DFT results

| crystal | method | remark | n-SBH [eV] | p-SBH [eV] |
|---|---|---|---|---|
| TiSi/In2AsP(110) | r2SCAN with HSE06 band edges | this method failed a lab check: a barrier's change between two contacts on one III–V crystal; this method failed a lab check: a barrier's change between two nitrides or other such compounds on Si or Ge | -0.07 | 0.82 |